{"compound": "AgRbTe", "space_group": "No. 194", "method": "HSE06 hybrid DFT", "volume [Å³/atom]": 35}
{"compound": "BaSbAsBi", "space_group": "No. 8", "method": "CAM-B3LYP", "calculated band-gap energy [eV]": 2.8}
{"compound": "RbCs₂SbF₆", "space_group": "No. 225", "method": "PET-MAD-S 1.6 (machine-learned potential)", "remark": "without LO-TO splitting", "ω_max(Γ) [cm-1]": 456}
{"compound": "B2 CoTi", "system": "+1% biaxial strain in the (110) plane", "method": "DFT (PBEsol)", "DOS near EF (about ±0.2 eV) [states/eV per atom]": 1.054, "average Fermi velocity [10⁵ m/s]": 3.169, "spin polarisation of the electronic states near the Fermi level [%]": 20.29, "highest spin magnetic moment among all atomic sites [Bohr magnetons]": 0.843, "strain energy [meV atom⁻¹]": 2.102, "average in-plane stress (tensile positive) [GPa]": 2.668}
{"compound": "Zr2Nb2CN", "space_group": "P2/m", "method": "r2SCAN+D3(BJ)", "DOS near EF (about ±0.2 eV) [states/eV per atom]": 0.395, "shear modulus (VRH average) [GPa]": 95.44, "Hill Young's modulus EH [GPa]": 246.3, "polycrystalline Poisson's ratio ν (Hill average)": 0.290, "polycrystalline longitudinal sound velocity [km s⁻¹]": 6.660, "isotropic aggregate VS [km s⁻¹]": 3.619}
{"compound": "InN", "system": "+4.5% shear strain between [1-100] and [0001]", "method": "HSE06 hybrid DFT", "calculated minimum direct energy gap [eV]": 0.647, "strain energy [meV atom⁻¹]": 5.484, "τ_shear [GPa]": 2.634, "observed": "unstrained InN (wurtzite, P63mc): band gap 0.7 eV (298 K, approximate)"}
{"compound": "CaTlSbI4Br2", "space_group": "C2", "method": "r2SCAN meta-GGA", "theoretical density [g cm⁻³]": 4.467, "⟨dNN⟩ [angstrom]": 2.987, "lattice parameter a [angstrom]": 7.696, "unit cell dimension b [angstrom]": 13.33, "cell parameter along the c axis [angstrom]": 7.490, "conventional unit-cell parameter β [°]": 91.22}
{"compound": "1T-TaS₂", "system": "+2.4% biaxial strain in the (0001) plane", "method": "rVV10", "calculated band-gap energy [eV]": 0.0}